{"compound": "interstitial O in amorphous InGaZnO4 (cooled at 3 K/ps)", "system": "mean over sites", "method": "HISS", "remark": "a learned potential made the glass; not checked against measurements; it may sooner change its charge at most sites; a lower hop is often missed", "lowest single-hop barrier (charge 0, the O-O bond passes to another pair of O) [eV]": 1.64}